Computed values

| formula | system | functional | remark | result |
|---|---|---|---|---|
| amorphous 2:1:3 indium-gallium-zinc oxide | Zn atom (bonded to 4 O; 2.38 Å from the defect) at interstitial H (charge +1; as a hydroxyl; nearest metals Zn at 2.3 Å, Zn at 2.4 Å, Ga at 2.5 Å, In at 2.9 Å and In at 2.9 Å) | HSE06 on r2SCAN geometries | such values missed their lab check; a learned potential made the glass | ⁶⁷Zn C_Q 28.4 MHz |
| amorphous 1:1:4 indium-gallium-zinc oxide | Zn atom (bonded to 4 O; 3.86 Å from the defect) at an O vacancy holding one H (charge -1; as H on metal; the missing O was bonded to 1 In and 3 Zn; nearest metals Ga at 1.5 Å, In at 1.8 Å, Zn at 2.5 Å, Zn at 2.6 Å and Zn at 3.3 Å) | LAK on r2SCAN geometries | such values missed their lab check; a learned potential made the glass; metals trap two of the electrons, and in HSE06 such forms are almost never as stable as charge +1; the sign means little, as η is near 1 | ⁶⁷Zn C_Q 21.9 MHz |
| amorphous InGaZnO4 | Zn atom (bonded to 4 O; 3.93 Å from the defect) at an O vacancy (charge 0; the missing O was bonded to 1 In and 3 Zn; nearest metals In at 1.5 Å, Zn at 2.0 Å, Zn at 2.1 Å, Zn at 2.2 Å and Ga at 3.9 Å) | HSE06 on r2SCAN geometries | such values missed their lab check; a learned potential made the glass | ⁶⁷Zn C_Q 15.2 MHz |
| amorphous In-Ga-Zn oxide (In:Ga:Zn = 4:1:1) | Zn atom (bonded to 4 O at 1.97 to 2.02 Å), defect-free, quenched sample 1 | r²SCAN | such values missed their lab check; a learned potential made the glass | ⁶⁷Zn C_Q -10.3 MHz; asymmetry η_Q of the quadrupole coupling tensor 0.69 |